DFT results

At the DFT-PBEsol level, LaTlSe2 (space group P63/mmc) shows a ΔH_f of -1.39 eV atom⁻¹. According to PET-OMAD-S (machine-learned potential), rhombohedral Lu₂SiSe (space group R3̄m, rhombohedral) has a ΔH_f of -1.14 eV atom⁻¹. At the r2SCAN+rVV10 level, trigonal Ge₂NiF₆ (space group P3̄, trigonal) shows a ΔH_f of -2.16 eV atom⁻¹. According to DFT-PBEsol, rhombohedral GaInSc₅N₇ (space group R3m, rhombohedral) has a ΔH_f of -1.45 eV atom⁻¹. According to MACE-MPA-0 (machine-learned potential), orthorhombic InZn₂NO₂ (space group Cmc2₁, orthorhombic) has a ΔH_f of -1.02 eV atom⁻¹. According to DFT-r2SCAN, monoclinic Pt₃PdGe₄ (space group Pm, monoclinic) has a ΔH_f of -0.47 eV atom⁻¹. According to optB88-vdW, chalcopyrite SnMgP₂ has a ΔH_f of -0.36 eV atom⁻¹. At the DFT-r2SCAN level, rhombohedral In₅NAs₄ (space group R3m, rhombohedral) shows a ΔH_f of -0.18 eV atom⁻¹. According to DFT (LDA), CoBiSe (space group Pmn21) has a ΔH_f of -0.17 eV atom⁻¹. According to HSE06+D3(BJ), trigonal TaFeCSe₂ (space group P3m1, trigonal) has a ΔH_f of -0.29 eV atom⁻¹. According to DFT (LDA), Ti3Ir2ZnGaAl2 (space group Amm2) (remark: doubtful: it includes the strain energy of another functional's geometry) has a ΔH_f of -0.64 eV atom⁻¹. At the r2SCAN+D3(BJ) level, monoclinic ZrHf₂S₂Se₄ (space group C2/m, monoclinic) shows a ΔH_f of -1.67 eV atom⁻¹.